r²SCAN+rVV10 with HSE06 band edges run on tungstenite (tungsten disulfide) (P63/mmc), point defect Zn_i (remark: further charges may be stable) finished: no. of unpaired electrons for defect charge +2 = 0.00, no. of unpaired electrons for defect charge +1 = 1, no. of unpaired electrons for defect charge 0 = 0.00
r²SCAN+rVV10 run on Cu2HgSnSe4 (Pmn21), (010) slab, outermost layer 2 Se, subsurface 2 Cu finished: scalar surface stress ½ Tr f (positive if tensile) = 0.1 N/m